First-principles data

An O atom (bonded to 1 In, 1 Ga and 2 Zn; 2.83 Å from the defect) at an O vacancy holding two H (charge 0; as two H on metals; the missing O was bonded to 2 In and 2 Zn; nearest metals Zn at 1.8 Å, Zn at 2.0 Å, In at 2.2 Å, Ga at 3.4 Å and Ga at 3.5 Å) in melt-quenched amorphous InGaZnO4 (quench rate 270 K/ps) was studied in LAK on r²SCAN geometries (remark: such values missed their lab check; a learned potential made the glass; includes a lasting rearrangement of the glass), where its oxygen-17 quadrupolar coupling C_Q equals 1.07 MHz.